Crystal & Symmetry & Functional & Computed Kane energy at the minimum direct band gap [eV] & Computed offset of the absorption edge above E_g [eV] \\
\hline
SbSiSe3 & R-3 & r²SCAN+rVV10 & 0.82 & 0.47 \\
La₂SnBr₂ & R-3m & r2SCAN & 1.20 & 0.19 \\